Al3Ru2 [I4/mmm], niobium on the aluminum site, most favorable crystallographically distinct site by PBEsol on r2SCAN geometries (remark: not checked against measurements) -> defect formation energy of dissolved Nb, chemical potentials fixed by bulk Nb and bulk Al 0.14 eV
ZrN [Fm-3m], interstitial P, most stable site, P takes a site of N and pushes that atom out, P next to 1 N, host N displaced off the lattice sites, P taken from PH3 with release of H2 by RPBE on rescaled r2SCAN geometries (remark: not checked against measurements) -> solution energy E_sol excluding zero-point energy 5.66 eV, solution energy E_sol with r²SCAN ZPE 5.51 eV
RuTi [Pm-3m], Ag on Ti's site, rich limits set by the pure elements or spontaneous vacancies, ignoring other compounds by r²SCAN (remark: not checked against measurements; may not be converged with the cell's size) -> defect formation energy of dissolved Ag, Ru-rich chemical potentials, bulk Ag reference 1.14 eV, defect formation energy of dissolved Ag, Ti-rich chemical potentials, bulk Ag reference 2.84 eV
tantalum metal (Ta) [Im-3m], Br–vacancy complex, Br adjacent to 11 Ta, relative to the vacancy-free host and Br2 gas by r2SCAN+rVV10 on rescaled r2SCAN geometries (remark: not checked against measurements) -> solution energy E_sol excluding zero-point energy 1.84 eV, solution energy E_sol with r²SCAN ZPE 1.85 eV
sp²-bonded amorphous BN with a single Ni interstitial, in the 0 charge state, mean over the most stable site of each cell by PBEsol on r2SCAN geometries (remark: not checked against measurements; the glass is a bond-switching model; the glass settled further in some cells) -> heat of solution relative to bulk Ni 0.89 eV, solution energy referenced to the isolated Ni atom -4.57 eV
niobium subnitride (Nb2N) [P-31m], palladium on the niobium site by RPBE on r2SCAN geometries (remark: not checked against measurements) -> defect formation energy of dissolved Pd, chemical potentials fixed by bulk Pd and bulk Nb 2.20 eV
molybdenum mononitride (MoN) [Pnma], germanium on the nitrogen site, chemical potentials bounded by the elemental phases or spontaneous vacancy formation, competing compounds not considered by RPBE on r2SCAN geometries (remark: not checked against measurements; the perfect host can distort, which makes this less sure) -> defect formation energy of dissolved Ge, Mo-rich chemical potentials, bulk Ge reference 3.97 eV, defect formation energy of dissolved Ge, N-rich chemical potentials, bulk Ge reference 4.41 eV
HfC [Fm-3m], La on Hf's site by optB86b-vdW on r2SCAN geometries (remark: not checked against measurements) -> defect formation energy of dissolved La, chemical potentials fixed by bulk La and bulk Hf 4.93 eV
TaN [P-62m], interstitial C, most stable site, C taken from CH4 with release of H2 by r2SCAN+rVV10 on rescaled r2SCAN geometries (remark: not checked against measurements; the lowest interstitial has a host atom off its site, which may take a high barrier to reach; in the undisturbed crystal it would dissolve less, bind to vacancies much more strongly and perhaps move faster) -> solution energy E_sol excluding zero-point energy 3.21 eV, solution energy E_sol with r²SCAN ZPE 2.68 eV
interstitially incorporated Pt in amorphous Mo2C, initial guess: largest voids, structure relaxed, mean across sites by PBEsol on r2SCAN geometries (remark: not checked against measurements; a learned potential made the glass) -> heat of solution relative to bulk Pt 0.63 eV
Al3Ni2 [P-3m1], B bound to the Al vacancy, energetically preferred Al site, B adjacent to 6 Ni and 6 Al, includes forming the vacancy, boron uptake from B2H6 giving off H2, removed atom going to pure aluminum by PBEsol on rescaled r2SCAN geometries (remark: not checked against measurements) -> solution energy E_sol excluding zero-point energy 2.01 eV, solution energy E_sol with r²SCAN ZPE 1.62 eV
amorphous Na2Si2O5, one N2 molecule, at one cell's lowest site, centred 2.85 Å from the nearest atom of the undisturbed glass, closest contact N to Na 2.45 Å by r2SCAN on r2SCAN+rVV10 geometries (remark: not checked against measurements; a learned potential made the glass) -> incorporation energy relative to the isolated gas species (negative if bound) 0.09 eV